Calculated properties

CdHgS2 (P3m1), 3 + 3 superlattice / PBEsol / average κL at room temperature 2.163 W/(m·K) / lattice thermal conductivity κ⊥ (normal to c) at room temperature 2.541 W/(m·K) / isotopically pure lattice thermal conductivity κ_pure at room temperature, averaged over x, y and z 2.207 W/(m·K)